DFT results

Formula, Functional, RA [fΩ m²]
Σ = 13 (510) tungsten grain boundary with Cl inserted into interstice 1, "LDA (SIESTA, on a learned potential's structure, single-ζ)", 1.805
a Σ13(320) grain boundary in Cu with O in hole 1, "LDA (SIESTA, on a learned potential's structure, single-ζ)", 0.796